DFT results

According to r2SCAN meta-GGA, Ba3Al2(PO4)4 [P-1] has an average Ba Bader charge of 1.70 e, an average Al Bader charge of 2.61 e, an average P Bader charge of 3.88 e and an average O Bader charge of -1.61 e.

At the r2SCAN meta-GGA level, CsKGa2H8 [R-3] shows an average Cs Bader charge of 0.84 e, an average K Bader charge of 0.86 e, an average Ga Bader charge of 1.04 e and an average H Bader charge of -0.47 e.

At the r2SCAN+rVV10 level, CsCuHgS2 [P2/c] shows an average Cs Bader charge of 0.82 e, an average Cu Bader charge of 0.38 e, an average Hg Bader charge of 0.48 e and an average S Bader charge of -0.84 e.

At the r2SCAN+rVV10 level, GdAg3Te3 [R-3] shows an average Ag Bader charge of 0.14 e, an average Gd Bader charge of 1.72 e and an average Te Bader charge of -0.72 e.

At the r2SCAN+rVV10 level, C14H14N2O6Sn [C2/c] shows an average N Bader charge of -1.37 e, an average H Bader charge of 0.16 e, an average Sn Bader charge of 2.02 e, an average C Bader charge of 0.42 e and an average O Bader charge of -1.24 e.

According to r2SCAN meta-GGA, Ca2Pd2Cu [Fdd2] has an average Ca Bader charge of 1.35 e, an average Pd Bader charge of -1.13 e and an average Cu Bader charge of -0.43 e.

According to r2SCAN meta-GGA, VNi6Pt [P-6m2] has an average V Bader charge of 1.14 e, an average Ni Bader charge of -0.09 e and an average Pt Bader charge of -0.63 e.

According to r2SCAN meta-GGA, Mg2CrB6 [Pbam] has an average Mg Bader charge of 1.69 e, an average Cr Bader charge of 0.96 e and an average B Bader charge of -0.73 e.